First-principles data

Q: What does r²SCAN+rVV10 give for ScAl3(111) [Pm-3m] deposited on ZnO(11-20) [P63mc] (remark: this method failed a lab check: work of separation)?
A: The ideal work of separation (W_sep) is 2.02 J/m^2.